compound	symmetry	system	functional	remark	result
gas-phase dissociative electron attachment e⁻ + WCl5(OEt) → WCl5⁻ + OEt	-	-	ωB97M-V//ωB97X-D3(BJ)	not checked against measurements; far from the other functionals; a structure keeps a stray imaginary mode	thermodynamic threshold (T = 0 K) -0.99 eV
the aqueous oxidation of the Si-Sn bond of SiF3-SnH3 (a cluster model of SiGeSn) by H2O2	-	3 further explicit waters, etchant at 1 mol/L, multistep oxidation	ωB97M-V/C-PCM//B3LYP-D4	this method missed its lab check	free energy of the pre-reaction complex with respect to the isolated reactants at 25 °C 24.4 kJ/mol; first transition-state free energy with respect to infinitely separated reactants (silicon–oxygen bond formation and hydrogen transfer, 25 °C) 37.6 kJ/mol; ΔG(INT) vs. separated reactants (adduct, 25 °C) 41.5 kJ/mol; G_rel of TS2 (Sn–O formation, Si–Sn and O–O scission, H-transfer, 25 °C, zero at isolated reactants) 77.0 kJ/mol; G(product complex) − G(separated reactants) at 25 °C -455.8 kJ/mol
amorphous SiO₂ with 4.1×10¹⁴ OH/cm²	-	reaction O-H* + Ru(EtCp)2 → O-Ru(EtCp)* + EtCpH (Ru(EtCp)2 = bis(ethylcyclopentadienyl)ruthenium) at a full inhibitor layer of pivalic acid (bound by tBuCOOH + OH* → C5H9O2* + H2O; 2.8 per nm²), less one molecule per cell,, A = 1.45 nm², P = 10 Pa	transition-state theory on optB88-vdW//r²SCAN+rVV10	not checked against measurements; an unconfirmed saddle; one patch of a glass that a learned potential made; the separated products may be too high; the slab has a lower form; with estimated vibrations	log10(r_net / s⁻¹) per site at 150 °C, competing reactions neglected -17.3; log10(r_net / s⁻¹) per site at 250 °C, competing reactions neglected -13.7; log10(r_net / s⁻¹) per site at 350 °C, competing reactions neglected -11.3
Ni₂Si growth by thermal ALD from alternating pulses of NiCl₂ (first) and SiH₂I₂ (second) on a δ-Ni₂Si(100) substrate with Ni termination (cell axes b < a < c)	-	doses: 10 Pa for 2 s then 100 Pa for 10 s, with 5 s purges	a mean-field microkinetic model on r²SCAN+rVV10//rev-vdW-DF2 (worse than guessing on published processes)	this model missed its lab check; growth from the precursor alone may be false; some by-products' volatility is assumed; saturation is unsure, as dense layers rebuild the surface; unlimited, CVD-like growth from an endless supply of gas, off the film's composition; the amount may depend on the film's assumed reach	net growth per cycle of nickel at a deposition temperature of 400 °C 52 atoms/nm²; net growth per cycle of silicon at a deposition temperature of 400 °C 100 atoms/nm²
clean W(110)	-	reaction Mo(CO)6 → Mo(CO)5* + CO* at a full inhibitor layer of pyrrole (bound by pyrrole → C4H4N* + ½ H2; 4.7 per nm²), less one molecule per cell,, slab cell with a surface area of 1.48 nm²	rev-vdW-DF2//r²SCAN+rVV10	not checked against measurements	reaction energy to the adsorbed products, relative to the separated reactants -1.44 eV
reaction Ir(C2H4)2(Cp)* → Ir(C2H4)(Cp)* + C2H4* on Ir(111)	-	-	rev-vdW-DF2	this method puts whole depositions too far uphill	reaction energy relative to isolated adsorbed species, without coadsorbate interactions -2.59 eV
cyclo[CH₂CH₂CH₂CH₂CH]* → cyclo[CH₂CH₂CH₂CHCH]* + H* on the Si-terminated (111) surface of CoSi₂	-	-	rev-vdW-DF2	-	C-H bond length in the transition state (breaking bond) 1.67 Å; imaginary frequency of the transition state (magnitude, rigid slab) 420 1/cm; transition-state net Bader charge of the adsorbate -0.36 e; ΔZPE‡ (forward) -0.20 eV
gas-phase reaction SnMe3(O2CH) → SnMe3 + O2CH	-	-	PBE0-D3(BJ)	-	smallest Sn-O interatomic distance to the leaving ligand in the reactant 2.074 Å; maximum Sn–O bond distance to the dissociating ligand in the undissociated reactant 2.865 Å; total Wiberg-Mayer bond order to the leaving ligand 0.60; inverse compliance constant of the breaking bond 178 N/m; QTAIM charge of the leaving ligand in the reactant -0.73 e; electronic bond dissociation energy without fragment relaxation 436 kJ/mol
cubic Si	Fd3̄m	C on Si's site at the intrinsic stacking fault on (111), charge q = 0, vs. the same site in the bulk crystal	PBEsol on rescaled r²SCAN geometries (VASP)	not checked against measurements	E_site at d = 0.4 Å from the fault center (hexagonal layer) 0.040 eV; E_site at d = 2.8 Å from the fault center (hexagonal layer) 0.059 eV; site energy ΔE in a cubic (ABC) stacking environment, 3.6 Å from the central plane of the planar defect -0.001 eV
polar tetragonal (P4mm) PbTiO₃(001) slab between the (001) faces of two short-circuited platinum electrodes	-	13 cation planes thick, ending in PbO, fcc Pt strained to fit the film, abrupt single-domain model	r²SCAN+rVV10	not checked against measurements	bulk-normalized out-of-plane polarization at the film's midplane 96 %
O vacancy occupied by a single H atom in amorphous In-Ga-Zn-O (In:Ga:Zn = 1:3:2)	-	per-site values, averaged	r2SCAN meta-GGA	a learned potential made the glass; not checked against measurements	ΔE per H for filling the vacancy from H₂(g), q = 0 (empty) → +1 (filled), EF = E_CBM (negative = favorable) -0.27 eV; ΔE per H for filling the vacancy from H₂(g), q = +2 (empty) → +1 (filled), EF = E_CBM (negative = favorable) -0.52 eV
aqueous cleavage of the Si-O bond of Si(OSi(OH)3)(OH)2-OSi(OH)3 (a cluster model of SiO2) by acid hydrolysis with H3O⁺	-	3 additional explicit water molecules, 1 M etchant, associative mechanism	LC-ωPBE-D3(BJ)/SMD//B3LYP-D4	this method missed its lab check; probably too high, as the hydronium must stay beside the bond	free energy of the pre-reaction complex with respect to the isolated reactants at 25 °C 24.4 kJ/mol; relative Gibbs energy of TS1 (Si-O formation, 25 °C, separated reactants taken as zero) 80.6 kJ/mol; ΔG(INT) vs. separated reactants (adduct, 25 °C) 74.7 kJ/mol; G(TS2) − ΣG(isolated reactants) for Si–O bond breaking with 2 H transfers at 25 °C 85.0 kJ/mol; G(product complex) − G(separated reactants) at 25 °C 53.9 kJ/mol